Simulation summary

We ran TM on rock salt cadmium(II) telluride (space group Fm-3m) and found that its average DOS within approximately ±0.4 eV of the Fermi level is 0.460 states/eV per atom. When the Au_Pd defect (next to 8 Pd, 2 W and 2 Zn) in WPd6Zn (space group P4/mmm) (1 in every 24 substituted) is calculated with DFT-r2SCAN, the average DOS within approximately ±0.4 eV of the Fermi level is 0.467 states/eV per atom. We ran DFT-HSE06 on Ti2TaB6 (space group P-31m) and found that its average DOS within approximately ±0.4 eV of the Fermi level is 0.187 states/eV per atom. We ran DFT (LDA) on the Ag_Pt defect in PdPtSn (space group P-62m) (1 in every 9 substituted) and found that its average DOS within approximately ±0.4 eV of the Fermi level is 0.252 states/eV per atom.